TiTaNbC3 (P2/m), neutral Ti vacancy, 24-atom cell, from the pure elements by optB88-vdW (remark: doubtful: it includes the strain energy of another functional's geometry) => formation energy 6.08 eV
Hf₂AlRu₃ (No. 164) by PBEsol => heat of formation -0.77 eV atom⁻¹